| Crystal | System | Method | Remark | ²H quadrupolar coupling constant (C_Q) [MHz] | Asymmetry parameter η of the electric field gradient tensor |
|---|---|---|---|---|---|
| amorphous In-Zn oxide (In:Zn = 1:3) | H atom (of a hydroxyl; nearest O at 0.993 and 1.86 Å; its O has Zn at 1.99 Å (which has 4 O), Zn at 1.99 Å (3 O), Zn at 2.25 Å (4 O)) at an O vacancy holding two H (charge +2; as one H on metal and a hydroxyl; the missing O was bonded to 4 Zn; nearest metals Zn at 1.9 Å, Zn at 1.9 Å, Zn at 2.1 Å, Zn at 3.2 Å and Zn at 3.4 Å) | LAK on r2SCAN geometries | such values missed their lab check, which had only other elements; a learned potential made the glass | 0.214 | 0.04 |
| a-GaZnO (Ga:Zn = 5:1) | H atom (neighbours Ga at 1.60 Å (which has 4 O), Zn at 2.05 Å (5 O); nearest O at 2.47 and 2.59 Å) at interstitial H (charge -1; as H on metal; nearest metals Ga at 1.6 Å, Zn at 2.0 Å, Ga at 3.1 Å, Zn at 3.1 Å and Zn at 3.2 Å) | LAK on r2SCAN geometries | such values missed their lab check, which had only other elements; a learned potential made the glass; usually not the lowest form at this charge; includes a lasting rearrangement of the glass | 0.074 | 0.13 |